Within DFT-PBEsol, Ti8Fe6IrRh (I4/mmm) is found to have a transverse speed of sound in a polycrystal of 3.130 km/s and an elastic Debye temperature of 445.1 K.
Al5PAs4 (Imm2) was studied in DFT-PBEsol, where its transverse speed of sound in a polycrystal equals 3.432 km/s and its elastic Debye temperature equals 403.4 K.
Ta2CrGe3C6 (P3m1) (on the lattice of Ta2TiGe3C6) was studied in DFT-PBEsol, where its transverse speed of sound in a polycrystal equals 3.390 km/s and its elastic Debye temperature equals 480.0 K.
Within HISS, Nb2Pd (Fmmm) is found to have a transverse speed of sound in a polycrystal of 2.599 km/s and an elastic Debye temperature of 341.3 K.
Within DFT-r2SCAN, Ag2CoNiAl4 (P4mm) is found to have a transverse speed of sound in a polycrystal of 2.969 km/s and an elastic Debye temperature of 411.2 K.
B7NP6 (I-4m2) was studied in GFN1-xTB (tight binding), where its transverse speed of sound in a polycrystal equals 6.662 km/s and its elastic Debye temperature equals 983.1 K.
Within PET-OMat-S (machine-learned potential), Mg3Y3RhCuZn (P-62c) is found to have a transverse speed of sound in a polycrystal of 2.210 km/s and an elastic Debye temperature of 264.8 K.
LuGe (Cmcm) was studied in DFT-r2SCAN, where its transverse speed of sound in a polycrystal equals 2.448 km/s and its elastic Debye temperature equals 292.9 K.
Within DFT-PBEsol, cesium uranate (Cmmm) is found to have a transverse speed of sound in a polycrystal of 1.966 km/s and an elastic Debye temperature of 219.6 K.
Within DFT-PBEsol, sodium bismuth titanate (P4mm) (remark: doubtful: it relaxed to a cell whose proportions differ from the given one's by over 8%) is found to have a transverse speed of sound in a polycrystal of 2.357 km/s and an elastic Debye temperature of 340.1 K.
Within DFT-PBEsol, ordered AlP0.625As0.375 (Amm2) (in the unit cell of Al8P5Sb3) is found to have a transverse speed of sound in a polycrystal of 3.962 km/s and an elastic Debye temperature of 455.0 K.
BaGa2Se2Te2 (Cccm) was studied in HISS, where its transverse speed of sound in a polycrystal equals 1.761 km/s and its elastic Debye temperature equals 182.2 K.
wolframite indium tantalate was studied in DFT-PBEsol, where its transverse speed of sound in a polycrystal equals 2.949 km/s and its elastic Debye temperature equals 428.4 K.
Within DFT-PBEsol, Ra2SH2 (I4/mmm) is found to have a transverse speed of sound in a polycrystal of 1.565 km/s and an elastic Debye temperature of 180.7 K.
ordered Hf0.5Zr1.5MoSi2 (Imma) was studied in PET-OMat-S (machine-learned potential), where its transverse speed of sound in a polycrystal equals 3.833 km/s and its elastic Debye temperature equals 490.6 K.
tungsten carbide (P63/mmc) was studied in DFT-PBEsol, where its transverse speed of sound in a polycrystal equals 4.081 km/s and its elastic Debye temperature equals 617.0 K. In the lab, WC (P-6m2) shows a transverse speed of sound of 3980 m/s, or 3.98 km/s and a Debye temperature of 617 K (from elastic constants, per gram-atom basis, average or preferred value).